We ran GGA-PBEsol on trigonal SnPb8Si3 (space group #156) and found that its energy of formation is 0.40 eV/atom. When C14 Laves phase URe2 (ε = +3% along [0001], all other strain components zero) is calculated with r²SCAN, the mean distance to the nearest neighbour is 2.668 Å, the shortest distance from U to its first shell of neighbours is 2.683 Å and the longest distance from U to its first shell of neighbours is 2.683 Å. When tetragonal Ge2SnS2Te (space group #139) is calculated with GGA-PBEsol, the volume is 23.8 Å³/atom. When orthorhombic Al5PAs4 (space group #44) is calculated with r²SCAN (remark: doubtful: two programs disagree under PBEsol), the hole mass (harmonic mean over directions) is 0.290 m_e. We ran r2SCAN-L on rhombohedral CuIn2PtO6 (space group #146) (in the unit cell of CuBi2PtO6) and found that its theoretical band gap is 0.00 eV. When tetragonal Ba4Hf3S10 (space group #139) is calculated with r²SCAN, the volume is 25.9 Å³/atom. We ran WC on K2SrZn2Se3S (space group P1) (P1 order with 44% unlike pairs) (remark: doubtful: it includes the strain energy of another functional's geometry) and found that its energy relative to the Cm order is -5.532 meV/atom. When monoclinic C4H9N (space group #14) (under +4.5% shear between [100] and [010]) is calculated with HSE06+D3 (remark: doubtful: the cell may not be fully relaxed), the theoretical smallest direct gap is 5.613 eV and the hole mass (harmonic mean over directions) is 3.334 m_e. When CsTlRuH6 (space group F-43m) is calculated with TM (remark: doubtful: it includes the strain energy of another functional's geometry), the energy of formation is 0.29 eV/atom. When C8H28F10N4O2Ti2 (space group P21/c) is calculated with LC-ωPBE (remark: not the ground state), the net moment is 0.00 μB/atom. We ran rev-vdW-DF2 on tetragonal SiTe2 (silicon ditelluride) (space group #140) and found that its volume is 36.4 Å³/atom. We ran rMGGAC on trigonal Fe2Ga (space group #164) and found that its density of states within about 0.2 eV of the Fermi level is 0.295 states/eV per atom, its mean Fermi velocity is 6.966 10⁵ m/s, its spin polarisation near the Fermi level is 14.51 % and its largest spin moment on one atom is 2.674 μB. We ran r²SCAN on Pd7AlGe2 (space group I4/mmm) and found that its density is 9.740 g/cm³, its mean distance to the nearest neighbour is 2.543 Å, its lattice constant a is 4.005 Å, its lattice constant c is 19.49 Å and its mean distance from the Pd site to its first shell of neighbours is 2.752 Å. We ran r2SCAN+D3(BJ)-ATM on La4PtO8 (space group Cmmm) (at 1.5 GPa) (remark: doubtful) and found that its hole mass (harmonic mean over directions) is 8.628 m_e. We ran GGA-PBEsol on SrCo2SiGe (space group I4mm) and found that its density is 6.206 g/cm³, its mean distance to the nearest neighbour is 2.436 Å, its lattice constant a is 3.930 Å, its lattice constant c is 10.61 Å and its mean distance from the Co site to its 4 nearest neighbours is 2.281 Å. When BaSrSnO4 (space group Cmcm) is calculated with rigid-ion Morse (force field), the lowest optical phonon at the zone centre (negative if imaginary) is 79.55 cm⁻¹. We ran Stillinger-Weber (force field) on rhombohedral Hg5SSeTe3 (space group #160) and found that its bulk modulus is 48 GPa. We ran GGA-PBEsol on NdPt2Zn3 (space group P6/mmm) and found that its density is 11.68 g/cm³, its mean distance to the nearest neighbour is 2.685 Å, its lattice constant a is 5.345 Å, its lattice constant c is 4.197 Å and its mean distance from the Nd site to its 18 nearest neighbours is 3.294 Å. When hexagonal boron nitride (-2.4% [1-100] uniaxial strain) is calculated with r2SCAN+rVV10, the energy relative to the unstrained cell is 14.68 meV/atom and the uniaxial stress, positive in tension is -22.01 GPa. When triclinic C6H6N4O2 (space group #2) ((100)-plane biaxial strain: +1%) is calculated with HSE06+D3(BJ), the theoretical smallest direct gap is 3.987 eV. When rhombohedral LuBiC3N6 (space group #146) is calculated with r2SCANh, the theoretical smallest direct gap is 4.002 eV. We ran GW (G0W0@PBEsol) on RuO4 (space group C2/c) (-2% biaxial strain in the (001) plane) and found that its theoretical smallest direct gap is 4.743 eV. When orthorhombic ScZr2Au3Al3 (space group #38) is calculated with DFT-LDA, the volume is 17.7 Å³/atom. We ran r2SCAN+D3(BJ) on HfS2 (space group P-3m1) (on the lattice of HfSe2) and found that its mean distance to the nearest neighbour is 2.566 Å and its mean distance from the S site to its 3 nearest neighbours is 2.566 Å. When In2MoWN6 (space group R3) is calculated with r²SCAN, the onset of strong absorption (10 per μm) is 2.191 eV, the reflectance at 589 nm is 39.50 %, the refractive index at 589 nm is 4.369, the refractive index at 193 nm is 2.144 and the extinction coefficient at 193 nm is 1.621. When Ti5Ru3 (space group Im-3m) is calculated with HSE12s, the elastic constant C44 is 86.90 GPa, the largest spin moment on one atom is 1.482 μB, the Poisson's ratio (Hill average) is 0.283, the longitudinal speed of sound in a polycrystal is 6.756 km/s, the transverse speed of sound in a polycrystal is 3.716 km/s and the elastic Debye temperature is 502.3 K. We ran HSE on tetragonal KTlCl4 (space group #88) (+4.5% (100) biaxial strain, out-of-plane dimension fixed) and found that its mean distance to the nearest neighbour is 2.601 Å, its shortest distance from Cl to its first shell of neighbours is 2.448 Å and its longest distance from Cl to its first shell of neighbours is 2.453 Å. When cubic Ru13Sn3 (space group #221) is calculated with GGA-PBEsol, the net moment is 0.40 μB/atom. When monoclinic C7H8S (space group #4) (pressurized to 2 GPa) is calculated with rMS-RPBEl, the mean electron mass is 1.42 m_e. When triclinic C6H2B2Cl2O4 (space group #2) (pressurized to 2 GPa) is calculated with evGW@r2SCAN, the theoretical smallest direct gap is 6.295 eV. When monoclinic In2S3 (indium(III) sulfide) (space group #9) (ε = -4.5% along [010], all other strain components zero) is calculated with mBEEF, the mean electron mass is 0.26 m_e. We ran r²SCAN on a two-dimensional (2D) nanosheet of GeBiSbTe4 (+1.2% in-plane biaxial strain) and found that its energy relative to the unstrained cell is 2.058 meV/atom and its mean in-plane stress, positive in tension is 1.257 N/m.